When Nb2S [P4/nmm] (+2% [110] uniaxial strain) is calculated with GFN1-xTB (tight binding) (remark: doubtful: it relaxed to a cell whose proportions differ from the given one's by over 8%), the density of states within about 0.2 eV of the Fermi level is 1.413 states/eV per atom, the energy relative to the unstrained cell is 3.590 meV/atom and the uniaxial stress, positive in tension is 2.782 GPa. When Ag4AlCa [F-43m] is calculated with HSE, the density of states within about 0.2 eV of the Fermi level is 0.450 states/eV per atom. We ran r²SCAN-L on TiHf2CN2 [I4/mmm] (in the Hf2ZrCN2 lattice) and found that its density of states within about 0.2 eV of the Fermi level is 0.307 states/eV per atom. We ran GGA-PBEsol on Sc3CPb [Pm-3m] and found that its density of states within about 0.2 eV of the Fermi level is 0.504 states/eV per atom, its shear modulus (Hill average) is 82.87 GPa, its Young's modulus (Hill average) is 196.8 GPa, its elastic constant C11 is 229.8 GPa, its elastic constant C12 is 42.61 GPa and its elastic constant C44 is 76.40 GPa. We ran HSE on Hg3K6O [C2/m] and found that its density of states within about 0.2 eV of the Fermi level is 0.430 states/eV per atom. We ran r²SCAN on Y2LaGaN [P4/mmm] and found that its density of states within about 0.2 eV of the Fermi level is 0.387 states/eV per atom, its Drude plasma energy (mean over directions) is 3.162 eV, its Drude plasma energy (in the basal plane) is 3.167 eV, its Drude plasma energy (along c) is 3.150 eV, its resistivity times mean free path, ρλ (mean over directions) is 23.34 10⁻¹⁶ Ω m² and its resistivity times mean free path, ρλ (in the basal plane) is 23.19 10⁻¹⁶ Ω m². We ran PBEsol+SOC on Al2GaCo3 [P4/mmm] and found that its density of states within about 0.2 eV of the Fermi level is 0.563 states/eV per atom. When PrAuSi [P63mc] is calculated with optPBE-vdW, the density of states within about 0.2 eV of the Fermi level is 1.727 states/eV per atom, the spin polarisation near the Fermi level is 91.85 % and the largest spin moment on one atom is 2.014 μB. When Zn3Au2Sc3 [P-62m] is calculated with LDA, the density of states within about 0.2 eV of the Fermi level is 0.802 states/eV per atom. We ran rVV10 on Pt3TeSSe4 [P3m1] (+1% biaxial strain in the (0001) plane) and found that its density of states within about 0.2 eV of the Fermi level is 0.340 states/eV per atom, its energy relative to the unstrained cell is 2.102 meV/atom and its mean in-plane stress, positive in tension is 1.447 GPa. When Al3AgNi2 [P4/mmm] is calculated with r²SCAN, the density of states within about 0.2 eV of the Fermi level is 0.306 states/eV per atom, the Drude plasma energy (mean over directions) is 7.039 eV, the Drude plasma energy (in the basal plane) is 7.053 eV, the Drude plasma energy (along c) is 7.011 eV, the resistivity times mean free path, ρλ (mean over directions) is 9.146 10⁻¹⁶ Ω m² and the resistivity times mean free path, ρλ (in the basal plane) is 8.879 10⁻¹⁶ Ω m². We ran PBEsol+D3(BJ) on SnAs3 [Pmm2] and found that its density of states within about 0.2 eV of the Fermi level is 0.453 states/eV per atom. We ran GGA-PBEsol on Sn2Cu2ZrY [P-6m2] and found that its density of states within about 0.2 eV of the Fermi level is 0.373 states/eV per atom, its shear modulus (Hill average) is 56.29 GPa, its Young's modulus (Hill average) is 141.7 GPa, its elastic constant C11 is 194.7 GPa, its elastic constant C12 is 76.47 GPa and its elastic constant C13 is 67.11 GPa. We ran GGA-PBEsol on La2Cd [Cmcm] and found that its density of states within about 0.2 eV of the Fermi level is 1.031 states/eV per atom. When Pd3In [Pm-3m] (-1% uniaxial strain along [001]) is calculated with HSE, the density of states within about 0.2 eV of the Fermi level is 0.478 states/eV per atom, the mean Fermi velocity is 5.351 10⁵ m/s, the energy relative to the unstrained cell is 0.103 meV/atom and the uniaxial stress, positive in tension is -0.298 GPa. When Hf2WN3 [Immm] is calculated with GGA-PBEsol, the density of states within about 0.2 eV of the Fermi level is 0.360 states/eV per atom, the shear modulus (Hill average) is 86.07 GPa, the Young's modulus (Hill average) is 236.3 GPa, the Poisson's ratio (Hill average) is 0.373, the longitudinal speed of sound in a polycrystal is 5.356 km/s and the transverse speed of sound in a polycrystal is 2.412 km/s.